At the rev-vdW-DF2 level, Ta(CO)4 adspecies on the Si termination of TaSi2(10-12) (remark: the surface itself rearranges) shows a shortest bond from adsorbate Ta to surface Si of 2.59 Å, a shortest bond from adsorbate Ta to surface Ta of 3.09 Å, a shortest bond from adsorbate C to surface Si of 1.90 Å, a shortest bond from adsorbate C to surface Ta of 2.18 Å, a shortest bond from adsorbate O to surface Ta of 2.23 Å and a longest Ta-C bond length within the adsorbate of 2.44 Å.
At the transition-state theory on r2SCAN+rVV10 level, the reaction Ge2H6 → GeH2(GeH3)* + H* (opening one of the surface's Si-O bonds) on dried amorphous SiO2, with strained, exposed Si and 1.4 free OH per nm² (1.45 nm² cell, gas at 10 Pa) (remark: this method missed its lab check on sticking probabilities; one patch of a glass that a learned potential made; the slab has a lower form) shows a Arrhenius activation energy of the reaction from the adsorbed state (250 °C) of 0.61 eV, a log10 of the prefactor of the reaction from the adsorbed state in s⁻¹ (250 °C) of 11.2, a log10 of the rate constant of the reaction from the adsorbed state in s⁻¹ (250 °C) of 5.3, a log10 of the reverse rate constant in s⁻¹ (250 °C) of 1.4 and a log10 of the forward rate per site in s⁻¹, ignoring the reverse reaction (250 °C) of -2.5.
At the HSE06 on r2SCAN geometries level, an O atom (bonded to 1 In, 1 Ga and 1 Zn at 1.83 to 2.12 Å) in amorphous In-Ga-Zn-O (In:Ga:Zn = 1:1:2) (no defects, quench #3) (remark: such values missed their lab check; a learned potential made the glass) shows a quadrupole coupling C_Q of ¹⁷O of 5.78 MHz.
At the HSE06 on r2SCAN+rVV10 geometries level, Sc-substituted wurtzite GaN (45.8% cation-site substitution) (cell and ions relaxed to zero stress, single Ga26Sc22N48 SQS cell) (remark: this method missed its lab check) shows a theoretical band gap (counting any defect levels) of 3.89 eV.
At the r²SCAN level, an O atom (bonded to 1 In, 1 Ga and 2 Zn; 3.77 Å from the defect) at an O vacancy holding one H (charge -1; as H on metal; the missing O was bonded to 2 In and 2 Ga; nearest metals Ga at 1.8 Å, Ga at 2.3 Å, In at 2.5 Å, Zn at 3.4 Å and In at 3.5 Å) in amorphous InGaZnO4 (cooled at 270 K/ps) (remark: such values missed their lab check; a learned potential made the glass; the structure isn't a minimum in HSE06; it may ionize in a larger cell; metals trap two of the electrons, and in HSE06 such forms are almost never as stable as charge +1; includes a lasting rearrangement of the glass; the sign means little, as η is near 1) shows a quadrupole coupling C_Q of ¹⁷O of 2.14 MHz and a field-gradient asymmetry η of 0.97.
At the r2SCAN+rVV10 level, a short-circuited TaC(111)/Al0.67Sc0.33N(0001)/TaC(111) capacitor with a wurtzite film and Ta-terminated electrodes (8 cation layers thick, ordered alloy with minority cations in zigzag chains, rock-salt TaC strained to match the film, abrupt interfaces, single domain) (remark: not checked against measurements; carriers spilled into the film in r2SCAN+rVV10, so barriers and fields reflect a pinned band edge, not the interface) shows an out-of-plane electric field in the film (negative if it opposes the polarization) of -7.2 MV/cm.
At the rev-vdW-DF2//r2SCAN+rVV10 level, pentanenitrile adsorbed on OH-terminated amorphous HfO2 (6.7 OH nm⁻²) (1.19 nm² surface unit cell) (remark: not checked against measurements; one patch of a glass that a learned potential made) shows a molecular adsorption energy (negative if bound) of -0.97 eV.
According to LDA, a 7-layer stack of WSe2 in AbA BcB CaC AbA BcB CaC AbA stacking (sites lettered from the bottom, anions in capitals) (remark: not checked against measurements) has a lattice constant (fixed at the lone layer's) of 3.252 Å, an electrostatic potential step (vacuum above minus below) of -395.6 mV and an out-of-plane 2D polarization (positive upward) of -3.503 pC/m.